According to r2SCAN meta-GGA, PdNi3TiHf2As4 (No. 6) has an average volume per atom of 15.9 Å³/atom. According to r2SCAN meta-GGA, Ir3CoFe (No. 160) has a Re(ε) at 633 nm of -21 and an imaginary part of the relative permittivity at 633 nm of 30. At the r2SCAN meta-GGA level, Na2YbC2O6F (No. 15) shows a splitting between the top valence band and the next same-spin band of 0.00 eV and an energy distance to the opposite-spin VBM of 0.09 eV. According to r2SCAN meta-GGA, Pd7Cr3 (No. 12) has a Cr–Pd nearest-neighbor distance of 2.68 Å. At the r2SCAN meta-GGA level, Zr8ON2 (No. 12) shows a reflectance at a wavelength of 450 nm of 50 %, a reflectance at a wavelength of 550 nm of 51 %, a reflectance at a wavelength of 633 nm of 51 % and a reflectance at a wavelength of 650 nm of 50 %. According to r2SCAN meta-GGA, InCo6Ti5 (No. 65) has an electric field gradient Vzz at In of -2.32 ×10²¹ V/m², an asymmetry parameter of the electric field gradient at In of 0.28, a magnitude of the In quadrupole coupling constant of 43.3 MHz and a highest pure quadrupole resonance frequency of indium of 7.17 MHz. According to r2SCAN meta-GGA, In3PtRh2Mg3 (No. 189) has a Rh 4d partial density of states at the Fermi level per eV per Rh atom of 0.58, a Pt 5d partial density of states at the Fermi level per eV per Pt atom of 0.16, an In 5s partial density of states at the Fermi level per eV per In atom of 0.082 and an In 5p partial density of states at the Fermi level per eV per In atom of 0.47. According to r2SCAN+rVV10, VCuP2S6 (No. 1) has a ∂Eg/∂p of -39.4 meV/GPa, a calculated volume deformation potential of the band gap aV of 1.14 eV, a calculated direct-gap volume deformation potential aV of 1.09 eV, a normalized volume derivative of the magnetic moment, (V/M)(dM/dV) of 0.17 and a hydrostatic bulk modulus of 28.8 GPa. According to r2SCAN meta-GGA, MnCrAs (No. 216) has a volume-normalized absorption cross section of a small nanosphere in water (400–700 nm) of 11 μm²/μm³ and a volume-normalized absorption cross section of a small nanosphere in water (700–1350 nm) of 11 μm²/μm³. At the r2SCAN meta-GGA level, MgAgSn2 (P4/mmm) shows a Fermi-level density of states of 0.33 per eV per atom. At the r2SCAN meta-GGA level, LiMgPd4Sn2 (R-3m) shows a per-atom electron population of the occupied Pd(4d) states of 9.5, an occupied Pd 4d band center relative to the Fermi level of -3.30 eV, a per-atom electron population of the occupied Sn(5s) states of 1.4, an occupied Sn 5s band center relative to the Fermi level of -8.24 eV, a per-atom electron population of the occupied Sn(5p) states of 3.0 and an occupied Sn 5p band center relative to the Fermi level of -3.60 eV. In the lab, PtSc (phase not stated) shows a formation enthalpy of -209.6 kJ/mol (298 K, high temperature calorimetry). At the r2SCAN meta-GGA level, PtSc (No. 63) shows an E_form of -1.32 eV/atom. According to r2SCAN+U, MgCu2K3F9 (No. 47) has a calculated smallest direct gap of 2.35 eV. At the r2SCAN meta-GGA level, AgNaRbP (No. 11) shows a r2SCAN band gap before spin-orbit correction of 1.20 eV. At the r2SCAN shifted to the HSE06 gap level, YEuSi4N7 (No. 186) shows a direct absorption edge (α = 1 μm⁻¹) of 2.91 eV, a calculated absorption threshold measured from the band-gap energy of 0.13 eV, a direct absorption edge (α = 10 μm⁻¹) of 4.29 eV, an absorption coefficient at 589 nm from direct transitions of 0.00 per μm and a theoretical maximum power conversion efficiency of a 0.5 μm thick solar cell from direct absorption of 5.4 %. According to r2SCAN+rVV10, TeO2 (P-1) has a Bader volume averaged over Te sites of 16.8 Å³ and a Bader volume averaged over O sites of 14.2 Å³. At the r2SCAN+rVV10 level, InY2S (No. 160) shows a ρλ figure of merit along the worst transport axis of 33.4 ×10⁻¹⁶ Ω m². According to r2SCAN meta-GGA, GaIn2Au3 (No. 15) has a volume-normalized absorption cross section of a small nanosphere in water (400–700 nm) of 8.0 μm²/μm³ and a volume-normalized absorption cross section of a small nanosphere in water (700–1350 nm) of 1.9 μm²/μm³. At the r2SCAN meta-GGA level, Pd2YGeSi (No. 107) shows a per-atom electron population of the occupied Y(4d) states of 2.0, an occupied Y 4d band center relative to the Fermi level of -2.55 eV, a per-atom electron population of the occupied Pd(4d) states of 9.3, an occupied Pd 4d band center relative to the Fermi level of -3.78 eV, a per-atom electron population of the occupied Ge(4s) states of 1.3 and an occupied Ge 4s band center relative to the Fermi level of -9.38 eV. At the r2SCAN + spin-orbit coupling level, NiS6F2 (C2/m) shows a spin-orbit-induced spin splitting in the valence band of 0.00 meV, a spin-splitting parameter α of the valence band of 0.00 eV Å, an energy separation of the spin-split conduction bands of 0.00 meV and a conduction-band spin-splitting coefficient α of 0.00 eV Å. At the r2SCAN meta-GGA level, Pr2SbO5F (P21/c) shows a CB effective mass me* at 2° from the a* direction of 0.59 m0, an electron effective mass along [010] of 0.83 m0 and an effective mass mn* for electrons 2° away from the c axis of 0.97 m0. At the r2SCAN+rVV10 level, InPd3Sb8 (No. 148) shows a CIELAB lightness of 83, a CIE 1976 a* coordinate of 0.00, a CIELAB b* of -1 and a CIELAB chroma C* of 1. At the r2SCAN meta-GGA level, Ag2La (No. 191) shows a daylight transmission at 10 nm thickness of 41 %, a hyperbolic bandwidth of 0.00 eV and a mean imaginary dielectric constant ε₂ due to interband transitions at wavelengths of 800 to 2500 nm of 40. According to r2SCAN+U, A-site-ordered perovskite Mn4Cu3GdO12 has a Gd 5d partial density of states at the Fermi level per eV per Gd atom of 0.004, a Gd 4f partial density of states at the Fermi level per eV per Gd atom of 0.003, a Cu 3d partial density of states at the Fermi level per eV per Cu atom of 0.048, a Mn 3d partial density of states at the Fermi level per eV per Mn atom of 0.38 and an O 2p partial density of states at the Fermi level per eV per O atom of 0.075.